| Crystal | Symmetry | System | Functional | Remark | Result |
|---|---|---|---|---|---|
| gaseous Bi(NH2)2⁺ | - | cation of: diamidobismuth | ωB97M-V//ωB97X-D3(BJ) | - | spin multiplicity of the ground state 1 |
| reaction Al(C$_2$H$_5$)* + H* → Al* + C$_2$H$_6$* on Al/Ir-terminated IrAl(110) | - | - | optB88-vdW//rev-vdW-DF2 | this method puts whole depositions too far uphill | surface reaction energy ΔE, each adsorbate in its own cell 0.74 eV |
| ScBr$_2$* dissociation to ScBr* + Br* on the Al$_3$Sc(111) surface exposing both Al and Sc | - | - | harmonic transition-state theory on optB88-vdW//rev-vdW-DF2 | the same calculation in rev-vdW-DF2 missed its lab check on barriers | log10 k$_{fwd}$ (s⁻¹) at 200 °C 2.6; log10 k$_{fwd}$ (s⁻¹) at 300 °C 4.3; log10 k$_{fwd}$ (s⁻¹) at 400 °C 5.5; log10 of the reverse rate constant in s⁻¹ at 300 °C, per site at unit coverages 11.8 |
| an isolated pair of neutral Pd and In atoms | - | lowest electronic state found, spin-unrestricted | scalar-relativistic Hartree-Fock | unlike r2SCAN's | excess of α over β electrons at an interatomic distance of 0.4 Å 5; excess of α over β electrons at an interatomic distance of 0.45 Å 5; excess of α over β electrons at an interatomic distance of 1.3 Å 3 |
| S on Ti's site in free-standing monolayer TiS3 | - | - | rev-vdW-DF2 | not checked against measurements | formation energy when neutral (from α-S and hcp Ti) 5.87 eV; ΔE$_f$, neutral charge state, Ti-rich conditions 7.25 eV; ΔE$_f$, neutral charge state, S-rich conditions 1.71 eV |
| Sc-substituted TiO$_2$ in the brookite phase (2 Sc replacing Ti, 1 O vacancy, 8-f.u. cell) | - | minimum-energy configuration among those examined, at zero applied stress | GGA-PBEsol | the same calculation in r2SCAN+rVV10 missed its lab check; these methods wrongly put other TiO2 phases below rutile; the brookite cell's phonons weren't tested | total-energy difference (this phase minus rutile) -31.3 meV per formula unit |
| aqueous [Al(NO3)(H2O)5]²⁺ | - | octahedral, singlet, ligand bound by 1 O; ligand, in any protonation state: nitrate | B3LYP-D4/C-PCM with no outer waters | - | oxygen–hydrogen bond length for the most positive hydrogen 0.973 angstrom; ZPE correction 377.9 kJ mol⁻¹; number of atoms coordinated to Al 6 |
| alpha-quartz SiO$_2$ | - | Ge$_{\mathrm{Si}}$-O$_{\mathrm{i}}$ associate, charge +2, spin 1, about C1 symmetry, nucleus: O with 1 O at 1.22 Å, part of the defect and with the most spin | HSE | - | p-orbital spin population in the atom's PAW sphere 1.000 electrons |
| HfO$_2$/SiO$_2$ on (001) Si$_{0.75}$Ge$_{0.25}$ coherently strained to silicon | - | mean line of the regular Si atoms inside the Si0.75Ge0.25 in a stack | PBEsol on HSE06 geometries | one small model of the interface; the alloy is an ordered stand-in; the frozen core made Si's shifts 12% too large in test molecules | spread (standard deviation) of initial-state 2p core-level shifts among silicon atoms 0.08 eV |
| aqueous conversion of [Ni(HPO4)(H2O)5] (octahedral, triplet, ligand bound by 1 phosphoryl O, protonated at phosphoryl O) to [Ni(HPO4)(H2O)4] (octahedral, triplet, ligand bound by 2 phosphoryl O, protonated at phosphoryl O) | - | balanced by liquid water; ligand, in any protonation state: phosphate | PBE0-D3(BJ)/SMD//B3LYP-D4 with no outer waters | not checked against measurements | ΔG⦵ at 25 °C 18.1 kJ mol⁻¹ |
| the gas-phase reaction ZrCl3(SH) → ZrCl3 + SH | - | - | a collision-limit estimate on PBE0-D3(BJ) | not checked against measurements | upper limit of log10 k∞ (k∞ in s⁻¹) at 200 °C -22.6; upper limit of log10 k∞ (k∞ in s⁻¹) at 300 °C -15.7; upper limit of log10 k∞ (k∞ in s⁻¹) at 400 °C -10.9 |
| wurtzite BeO | P63mc | interstitial H, charge +1, no free-carrier scattering, 1e20 defects/cm³, 300 K, relaxation-time approximation | r2SCAN + T-matrix and Boltzmann transport | this method missed its lab check on dopants that give free carriers; the defect's scattering is probably a little low; rough, as an atom is too loosely held to be harmonic | 50% accumulation frequency of the lattice thermal conductivity 10 THz; phonon mean free path Λ corresponding to a normalized cumulative thermal conductivity of 50% 44 nm |
| gaseous Mn(MeCp) | - | name: (methylcyclopentadienyl)manganese | B2GP-PLYP-D3(BJ)//ωB97X-D3(BJ) | - | vertical ionisation energy (VIE) 6.81 eV |
| Si DB backed by three C atoms near the 4H-SiC(1-100)/SiO$_2$ interface | - | interface 1, depth 0.3 Å on the 4H-SiC side | r²SCAN | one site in one model; the same calculation in HSE06 failed its lab check | U_eff = E(q+1) + E(q−1) − 2E(q) at q = 0 1.45 eV |
| Cr(CO)$_6$ on clean W(110) | - | intact molecule, surface coverage 0.88 nm^-2 | r2SCAN+rVV10 | at best metastable, as a reacted form is lower in r2SCAN+rVV10 | net Bader charge of the adsorbate -3.45 e; adsorbate-induced work function change 0.06 eV |
| amorphous 2:1:1 indium-gallium-zinc oxide | - | O atom (of a hydroxyl; neighbours Zn at 2.02 Å (which has 4 O), Zn at 2.09 Å (5 O), In at 2.17 Å (6 O); H at 0.996 Å; 1.0 Å from the defect) at interstitial H (charge +1; as a hydroxyl; nearest metals Zn at 2.4 Å, In at 2.6 Å, Zn at 2.6 Å, Ga at 2.7 Å and In at 2.8 Å), 1 eV broadening, energies calibrated against the measured ZnO peak | r2SCAN with a full core hole | such values missed their lab check; a learned potential made the glass; includes a lasting rearrangement of the glass | X-ray absorption onset E$_{onset}$ at the O K edge (0.25 Mb criterion) 533.49 eV; centroid energy of the O K-edge absorption spectrum between 528 and 548 eV 539.69 eV; energy position of peak 1 of 3 in the O K-edge X-ray absorption near-edge structure 535.5 eV; O K-edge NEXAFS peak energy (2nd peak out of 3) 539.0 eV; photon energy at the 3rd of 3 O K-edge absorption maxima 541.9 eV |